Calculated properties

At the PBEsol on r2SCAN+rVV10 geometries level, perovskite-type SrTiO3 in which lanthanum replaces 1 of the strontium atoms and scandium replaces 1 of the titanium atoms in 8 formula units (one quasi-random cell, stress-free, space group R3, pseudocubic axes a ≤ b ≤ c) (remark: not checked against measurements) shows a mean Born effective charge of Ti along a of 6.66 e, a mean Born effective charge of Ti along b of 6.66 e, a mean Born effective charge of Ti along c of 6.66 e, a mean Born effective charge of Sc along a of 4.98 e, a mean Born effective charge of Sc along b of 4.98 e and a mean Born effective charge of Sc along c of 4.98 e.
According to PBEsol on r2SCAN+rVV10 geometries, anatase TiO2 co-doped with 1 Be substituting for Ti and 2 interstitial H per 16 formula units (lowest-energy configuration found, zero stress, space group P1, axes of the ideal anatase cell with a ≤ b) (remark: not checked against measurements) has a mean Born effective charge of Ti along a of 6.36 e, a mean Born effective charge of Ti along b of 6.45 e, a mean Born effective charge of Ti along c of 5.51 e, a mean Born effective charge of Be along a of 2.36 e, a mean Born effective charge of Be along b of 2.07 e and a mean Born effective charge of Be along c of 2.31 e.
At the PBEsol on r2SCAN+rVV10 geometries level, anatase-phase TiO2 in which 2 Ga and 1 W replace Ti atoms in a cell of 16 formula units (most stable ordering identified (P-4m2), optimized at zero stress, undistorted anatase axes labeled so that a ≤ b) (remark: not checked against measurements) shows a mean Born effective charge of Ti along a of 6.39 e, a mean Born effective charge of Ti along b of 6.39 e, a mean Born effective charge of Ti along c of 5.47 e, a mean Born effective charge of Ga along a of 4.08 e, a mean Born effective charge of Ga along b of 4.08 e and a mean Born effective charge of Ga along c of 3.87 e.
According to PBEsol on r2SCAN+rVV10 geometries, the rutile phase of TiO2 ((110) film strained 50% of the way to the lattice of WO2, space group Imma, the ideal rutile cell's axes a ≤ b) (remark: not checked against measurements) has a mean Born effective charge of Ti along a of 5.73 e, a mean Born effective charge of Ti along b of 5.73 e, a mean Born effective charge of Ti along c of 7.50 e, a mean Born effective charge of O along a of -2.87 e, a mean Born effective charge of O along b of -2.87 e and a mean Born effective charge of O along c of -3.75 e.
At the PBEsol on r2SCAN+rVV10 geometries level, Sn-substituted anatase TiO2 (5 Sn on Ti sites per 8 formula units) (one SQS supercell relaxed to zero stress, P2 symmetry, parent anatase axes, a ≤ b) (remark: not checked against measurements) shows a mean Born effective charge of Ti along a of 5.29 e, a mean Born effective charge of Ti along b of 5.29 e, a mean Born effective charge of Ti along c of 4.92 e, a mean Born effective charge of Sn along a of 4.53 e, a mean Born effective charge of Sn along b of 4.53 e and a mean Born effective charge of Sn along c of 4.34 e.
At the PBEsol on r2SCAN+rVV10 geometries level, the rutile phase of TiO2 ((101) film strained 50% of the way to the lattice of RuO2, space group P21/c, the ideal rutile cell's axes) (remark: not checked against measurements) shows a mean Born effective charge of Ti along a of 6.41 e, a mean Born effective charge of Ti along b of 6.26 e, a mean Born effective charge of Ti along c of 7.62 e, a mean Born effective charge of O along a of -3.21 e, a mean Born effective charge of O along b of -3.13 e and a mean Born effective charge of O along c of -3.81 e.
According to PBEsol on r2SCAN+rVV10 geometries, TiO2 in its anatase form (I41/amd film, (001) orientation, biaxial strain of +0.5%, a ≤ b along the ideal anatase axes) (remark: not checked against measurements) has a mean Born effective charge of Ti along a of 6.55 e, a mean Born effective charge of Ti along b of 6.55 e, a mean Born effective charge of Ti along c of 5.77 e, a mean Born effective charge of O along a of -3.27 e, a mean Born effective charge of O along b of -3.27 e and a mean Born effective charge of O along c of -2.89 e.
At the PBEsol on r2SCAN+rVV10 geometries level, a rutile cell of 8 TiO2 formula units in which hafnium replaces 1 of the titanium atoms (pseudomorphic (110) film on MoO2, Cm symmetry, referred to the ideal rutile axes with a ≤ b) (remark: not checked against measurements; for one orientation of the dopants) shows a mean Born effective charge of Ti along a of 5.38 e, a mean Born effective charge of Ti along b of 5.38 e, a mean Born effective charge of Ti along c of 7.13 e, a mean Born effective charge of Hf along a of 5.54 e, a mean Born effective charge of Hf along b of 5.54 e and a mean Born effective charge of Hf along c of 7.12 e.